N-type conduction in c-Na3PSe4 was studied in HSE06 + spin-orbit coupling, where its S at carrier concentration 1e+18 cm⁻³ and T = 300 K equals -406 μV/K, its S at carrier concentration 1e+19 cm⁻³ and T = 300 K equals -215 μV/K and its S at carrier concentration 1e+20 cm⁻³ and T = 300 K equals -69 μV/K. Within r2SCAN + spin-orbit coupling, n-type conduction in Mg3Hf2TiN6 (space group C2/m) (remark: The undoped crystal's own electrons and holes change the coefficient by 10 μV/K or more up to 10¹⁸ per cm³ at 900 K, and the second set's often at heavier doping and lower temperature too. Those values hang on the gap, and on giving electrons and holes the same relaxation time. r2SCAN usually makes a gap too narrow. HSE06 gives these bands a gap of 1.73 eV) is found to have a S at carrier concentration 1e+18 cm⁻³ and T = 300 K of -489 μV/K, a S at carrier concentration 1e+19 cm⁻³ and T = 300 K of -299 μV/K, a S at carrier concentration 1e+20 cm⁻³ and T = 300 K of -145 μV/K and a S at carrier concentration 1e+21 cm⁻³ and T = 300 K of -41 μV/K. Within HSE06 + spin-orbit coupling, n-type conduction in alpha-AlF3 is found to have a S at carrier concentration 1e+18 cm⁻³ and T = 300 K of -415 μV/K, a S at carrier concentration 1e+19 cm⁻³ and T = 300 K of -223 μV/K and a S at carrier concentration 1e+20 cm⁻³ and T = 300 K of -74 μV/K. N-type conduction in cubic CsCaBr3 was studied in r2SCAN + spin-orbit coupling, where its S at carrier concentration 1e+18 cm⁻³ and T = 300 K equals -580 μV/K, its S at carrier concentration 1e+19 cm⁻³ and T = 300 K equals -383 μV/K, its S at carrier concentration 1e+20 cm⁻³ and T = 300 K equals -196 μV/K and its S at carrier concentration 1e+21 cm⁻³ and T = 300 K equals -64 μV/K.